DFT results

With DFT (r2SCAN), we obtain for BaAu2Ge2 (I4/mmm) a reflectance (450 nm) of 51 %, a reflectance (550 nm) of 49 %, a reflectance (633 nm) of 45 % and a reflectance (650 nm) of 45 %.
Calculations on LaPdPt2Ga2 (P-3m1) with DFT (r2SCAN) yield a reflectance (450 nm) of 51 %, a reflectance (550 nm) of 55 %, a reflectance (633 nm) of 60 % and a reflectance (650 nm) of 61 %.
Calculations on HfTiAs (I4/mmm) with DFT (r2SCAN) yield a reflectance (450 nm) of 48 %, a reflectance (550 nm) of 49 %, a reflectance (633 nm) of 54 % and a reflectance (650 nm) of 55 %.
With DFT (r2SCAN), we obtain for Zr₃Rh₇Si₄ (C2/m) a reflectance (450 nm) of 52 %, a reflectance (550 nm) of 53 %, a reflectance (633 nm) of 55 % and a reflectance (650 nm) of 55 %.
Calculations on ScHf₂Zr₄Ti (P4/mmm) with DFT (r2SCAN) yield a reflectance (450 nm) of 50 %, a reflectance (550 nm) of 53 %, a reflectance (633 nm) of 59 % and a reflectance (650 nm) of 60 %.
Calculations on Ca₂SnBiN (P4/mmm) with DFT (r2SCAN) yield a reflectance (450 nm) of 52 %, a reflectance (550 nm) of 52 %, a reflectance (633 nm) of 56 % and a reflectance (650 nm) of 56 %.
With DFT (r2SCAN), we obtain for SrLaAgZn (F4̄3m) a reflectance (450 nm) of 37 %, a reflectance (550 nm) of 66 %, a reflectance (633 nm) of 52 % and a reflectance (650 nm) of 52 %.
Calculations on NdOs4Sb12 (Im-3) with DFT (r2SCAN) yield a reflectance (450 nm) of 52 %, a reflectance (550 nm) of 47 %, a reflectance (633 nm) of 46 % and a reflectance (650 nm) of 47 %.